{"formula": "rhombohedral Sr3CdC4N8", "sg": "R-3m", "xc": "HSE", "remark": "doubtful: it includes the strain energy of another functional's geometry", "mixing energy relative to CdCN2 and SrCN2 in the R-3m structure [meV per atom]": 17.62}